DFT results

Task: estimate the DFT-r2SCAN result for rhombohedral Rh-Zn compound Rh2Zn5 (R-3m, #166).
Answer: first-stage gravimetric zinc release capacity 12.3 %